First-principles data

According to r²SCAN, an O atom (bonded to 1 In and 2 Ga; 3.69 Å from the defect) at interstitial H (charge +1; as a hydroxyl; nearest metals Zn at 2.3 Å, Zn at 2.4 Å, In at 2.6 Å, In at 2.6 Å and In at 2.8 Å) in amorphous oxide with a metal composition of In:Ga:Zn = 3:1:2 (remark: such values missed their lab check; a learned potential made the glass) has a quadrupole coupling C_Q of ¹⁷O of 5.22 MHz and a field-gradient asymmetry η of 0.25.

According to LAK on r2SCAN geometries, an O atom (bonded to 1 In and 3 Zn; 2.84 Å from the defect) at an O vacancy (charge 0; the missing O was bonded to 1 In, 1 Ga and 1 Zn; nearest metals Zn at 2.2 Å, In at 2.2 Å, Ga at 2.6 Å, Zn at 3.2 Å and Zn at 3.3 Å) in a-InGaZnO4 at a low density of 5.53 g/cm³ (remark: such values missed their lab check; a learned potential made the glass; it may ionize in a larger cell) has a quadrupole coupling C_Q of ¹⁷O of 2.81 MHz.

According to HSE06 on r2SCAN geometries, an O atom (bonded to 1 In, 1 Ga and 2 Zn at 1.82 to 2.17 Å) in amorphous oxide with a metal composition of In:Ga:Zn = 2:1:2 (defect-free, quenched sample 1) (remark: such values missed their lab check; a learned potential made the glass) has a quadrupole coupling C_Q of ¹⁷O of -1.91 MHz.

According to r²SCAN, an O atom (bonded to 1 In, 1 Ga and 1 Zn; 2.92 Å from the defect) at an O vacancy (charge +2; the missing O was bonded to 2 In, 1 Ga and 1 Zn; nearest metals In at 2.1 Å, Ga at 2.2 Å, Zn at 2.5 Å, Zn at 3.6 Å and In at 3.6 Å) in amorphous In-Ga-Zn oxide (In:Ga:Zn = 1:3:2) (remark: such values missed their lab check; a learned potential made the glass) has a quadrupole coupling C_Q of ¹⁷O of 3.77 MHz and a field-gradient asymmetry η of 0.39.